Ti3VO8 (space group Immm), -1.5% biaxial strain in the (100) plane; r²SCAN; longest O–X distance (X = first-shell neighbor) 1.986 Å; strain along the (100) plane normal 1.197 %
AgGaO2 (space group Pna21); GGA-PBEsol; median photon energy of the optical transitions 3.954 eV
TaCu2Al5 (space group I4/mmm), at 6 GPa; HSE; density of states within about 0.2 eV of the Fermi energy 0.260 states/eV per atom; arithmetic mean of the Voigt and Reuss shear moduli 78.76 GPa; VRH-averaged elastic modulus E 201.0 GPa; single-crystal elastic constant C11 242.4 GPa; single-crystal elastic constant C12 100.5 GPa; single-crystal elastic constant C13 125.7 GPa
C12O12Ru4S4 (space group I-43m); GW (G0W0@PBE); computed direct band gap 4.339 eV
Co6ScZr5 (space group Immm), nonmagnetic calculation; mBEEF; density of states within about 0.4 eV of the Fermi energy 1.066 states/eV per atom
TaMnGa (space group I4mm); r²SCAN (remark: doubtful); formation energy -0.08 eV/atom
Pb3CdTe4 (space group P-43m), on the lattice of Pb3ZnTe4; PBE0; computed E_gap 1.26 eV
Cs4TaV3N8 (space group P-4m2); MACE-MPA-0 (machine-learned potential) (remark: without LO-TO splitting); highest Γ-point phonon frequency 994 cm-1